Computed values

MS2 gives ordered MoS0.5Se1.5 [P-3m1] (P-3m1-ordered, unlike-pair fraction 5%) (remark: doubtful: it includes the strain energy of another functional's geometry) a ΔE relative to the P-6m2 configuration of -1.098 meV per atom. r²SCAN gives vanadium manganese aluminum carbide (VMnAlC) [P3m1] (P3m1-ordered, unlike-pair fraction 33%) (remark: doubtful: it includes the strain energy of another functional's geometry) a ΔE relative to the P-6m2 configuration of -6.016 meV per atom. MACE-MPA-0 (machine-learned potential) gives the Hf-Al compound HfAl [P4/mmm] a ΔE relative to the P-6m2 configuration of -141.1 meV per atom.